Calculated properties

When chalcopyrite Ga0.5Al0.5As (#122) is calculated with PET-OMAD-S (machine-learned potential), the compression modulus is 65 GPa. We ran PET-OMAD-S (machine-learned potential) on Al2BP3 (#156) and found that its compression modulus is 97 GPa. When TiMo3Al2C2 (#156) is calculated with SevenNet-l3i5 (machine-learned potential), the compression modulus is 160 GPa. We ran DFT (PBE) on LaZn (#221) and found that its compression modulus is 47 GPa. When Au (#225) is calculated with r2SCAN meta-GGA, the compression modulus is 155 GPa. As measured, it has a bulk modulus of 173.2 GPa (fcc, 293 K). We ran DFT (PBEsol) on ordered Hf0.5Zr0.5N (#129) and found that its compression modulus is 276 GPa. We ran PET-MAD-S 1.6 (machine-learned potential) on ScAlP2 (#115) and found that its compression modulus is 75 GPa. We ran PET-MAD-S 1.6 (machine-learned potential) on PdCuSnSb (#156) and found that its compression modulus is 88 GPa.